DFT results

compound & space group & system & functional & remark & result \\
\hline
hydroxylated wurtzite ZnO(0001) (5.6 bridging OH/nm²) & - & band of the umbrella of CH3 bonded to Si (3 modes per cell) at the reacting site after the step O-H* + SiMe3(NMe2) → O-SiMe3* + HNMe2, supercell cross-section 1.1 nm² & r2SCAN+rVV10 & not checked against measurements; the slab has an unscreened polarization field; the product may have lower forms & IR intensity per cell from the dynamic dipole normal to the surface 20 km/mol \\
interstitial N$_{2}$ in amorphous In-Ga-O (In:Ga = 3:1) & - & next to a void, where at charge 0 it settles as molecular N$_{2}$, both N atoms lacking metal bonds, Fermi level at the bottom of the conduction band, N$_{2}$ gas as the reference state & HSE06 & a learned potential made the glass; not checked against measurements; without dispersion; one site in one model & formation energy in charge state 0 1.92 eV \\
Si & Fd-3m & slip by 1/2[1-10] on (111), in the shuffle set & PBEsol on r2SCAN geometries & not checked against measurements & γ$_{usf}$, relaxed parallel as well as perpendicular to the slip plane 1405 mJ/m² \\
Co_2 cluster on the clean RuO$_{2}$(110) surface & - & - & PBEsol & the slab's magnetism may be an artefact; the same calculation in r2SCAN+rVV10 missed its lab check; reactions weren't searched for, so a lower one may exist & energy of the surface-bond-breaking configuration relative to the lowest-energy intact configuration -0.53 eV \\
CHCC* dissociation to CH* + C2* on TaSi$_{2}$(10-12)-Si & - & - & harmonic transition-state theory on optB88-vdW//rev-vdW-DF2 & the same calculation in rev-vdW-DF2 missed its lab check on barriers & log10 k$_{b}$ (s⁻¹ per site, unit coverages) at 300 °C 3.7 \\
a-Al$_{2}$O$_{3}$ with a surface OH coverage of 7.2 per nm² & - & Mo(CO)6 adsorbed on a full inhibitor layer of pyridine (bound by pyridine → pyridine*; 0.9 per nm²), 1.11 nm² supercell, gas pressure 10 Pa & transition-state theory on rev-vdW-DF2//r2SCAN+rVV10 & not checked against measurements; one patch of a glass that a learned potential made; the slab has a lower form; with estimated vibrations & log10 of the equilibrium fractional coverage by the intact molecule at 250 °C, ignoring reactions -6.6 \\
the gas-phase reaction Ti(NEt2)(OMe)3 → Ti(NHEt)(OMe)3 + C2H4 & - & - & transition-state theory on PBE0-D3(BJ) & not checked against measurements & base-10 logarithm of the high-pressure limiting rate constant (in s⁻¹) at 200 °C -17.0; base-10 logarithm of the high-pressure limiting rate constant (in s⁻¹) at 300 °C -11.7; base-10 logarithm of the high-pressure limiting rate constant (in s⁻¹) at 400 °C -7.9 \\
InGaZnO$_{4}$ (amorphous, low density, 5.24 g/cm³) & - & Zn atom (bonded to 3 O; to 4 O without the defect; 3.86 Å from the defect) at interstitial H (charge -1; as a hydroxyl; nearest metals Ga at 2.4 Å, Zn at 2.5 Å, Zn at 2.5 Å, In at 2.6 Å and In at 3.1 Å) & HSE06 on r2SCAN geometries & such values missed their lab check; a learned potential made the glass; metals trap two of the electrons, and in HSE06 such forms are almost never as stable as charge +1; includes a lasting rearrangement of the glass & QCC C_Q for Zn-67 -16.4 MHz \\
β-Si$_{3}$N$_{4}$(0001) with surface densities of 6.0 nm⁻² for NH$_{2}$ and 6.0 nm⁻² for NH & - & band of the rock of NH2 bonded to Si (mixed with the Si-N stretch of NH2 bonded to Si; motion of the slab's own bonds; the higher in wavenumber of 2 such; 6 modes per cell) at the reacting site after the step N-MoF5* + NH3 → N-MoF4(NH2)* + HF (earlier: MoF6 binds at N-H and loses F as HF; one surface proton had also moved), supercell cross-section 1.5 nm² & r2SCAN+rVV10 & not checked against measurements; the product may have lower forms; less sure, as it couples to atoms that were held & IR intensity per cell from the dynamic dipole normal to the surface 27 km/mol \\
conversion of HF and SiF$_{2}$(OH)(OSiF$_{3}$) to SiF$_{4}$ and SiF$_{2}$(OH)$_{2}$ in an aqueous medium & - & 1 mol dm⁻³ in pure water, undissociated forms, no explicit solvent & PBE0-D3(BJ)/SMD//B3LYP-D4 & checked against only a few measurements; the continuum hydrates HF too weakly & free energy of reaction ΔG$_{r}$ (T = 25 °C) -21.1 kJ/mol \\
a-Ta$_{2}$O$_{5}$ with a surface OH coverage of 4.7 per nm² & - & reaction C5H13O3Si* + H* → C5H14O3Si at a full inhibitor layer of trimethoxy(propyl)silane (bound by Si(nPr)(OMe)3 + H* → SiC5H13O2* + CH4O; 1.6 per nm²), simulation cell cross-section 1.27 nm² & transition-state theory on rev-vdW-DF2//r2SCAN+rVV10 & r2SCAN+rVV10 missed its lab check on layers' densities and losses; a higher saddle may lie on the way; one patch of a glass that a learned potential made; other bonds change too; the loss may only thin the layer; the slab has a lower form & log10(r$_{net}$ / s⁻¹) per site at 150 °C, competing reactions neglected -3.9; log10(r$_{net}$ / s⁻¹) per site at 250 °C, competing reactions neglected -0.8; log10(r$_{net}$ / s⁻¹) per site at 350 °C, competing reactions neglected 1.3; log10(r$_{net}$ / s⁻¹) per site at 450 °C, competing reactions neglected 2.8 \\
elementary step CH$_{2}$* → CH* + H* at the Co/Si-terminated (100) surface of CoSi & - & - & harmonic transition-state theory on rev-vdW-DF2 & this method missed its lab check on barriers & lg(k$_{fwd}$/s⁻¹) at 200 °C 7.7; lg(k$_{fwd}$/s⁻¹) at 300 °C 8.6; lg(k$_{fwd}$/s⁻¹) at 400 °C 9.3; log10 k$_{b}$ (s⁻¹ per site, unit coverages) at 300 °C 9.7 \\
C$_{6}$H$_{6}$* + O* → cyclo[CCHCHCHCHCH]* + OH* on the Mo(111) surface & - & - & rev-vdW-DF2 & - & d(C–H) at the transition state for the bond being cleaved 1.44 Å; d(H–O) at the transition state for the incipient bond 1.22 Å; magnitude of the imaginary frequency at the transition state in the rigid-slab approximation 1286 1/cm; Q$_{ads}$^TS (Bader, net) -1.83 e; zero-point vibrational energy correction to the forward reaction barrier -0.11 eV \\
O dangling bond (backed by one Si) near the interface of SiO2 on Si(110) & - & 5.8 Å deep in a-SiO$_{2}$, measured from interface 1 & HSE06 & one site in one model; one charge is only metastable; this method missed its lab check & ε(0/-1) − E$_{VBM}$, Si -0.41 eV \\
NiPTa & Pnma & r2SCAN cell and atomic positions, with c > a > b & PBEsol & - & average Fermi velocity 4.32 ×10⁵ m/s \\
non-crystalline In–Ga–Zn oxide with [In]:[Ga]:[Zn] = 1:1:2 & - & O atom (bonded to 1 In, 1 Ga and 2 Zn; 3.73 Å from the defect) at interstitial H (charge -1; as H on metal; nearest metals Zn at 1.7 Å, Zn at 1.7 Å, Ga at 2.5 Å, Zn at 3.0 Å and Ga at 3.2 Å) & r²SCAN & not checked against measurements; a learned potential made the glass; usually not the lowest form at this charge; without the cell's charged background, about 0.2 eV higher per unit of positive charge; with the core hole its sign may differ & initial-state oxygen 1s core-electron binding energy minus its mean value in the film without defects 0.10 eV; initial-state O 1s core-level shift (CLS) from the same atom's binding energy in the pristine structure 0.05 eV \\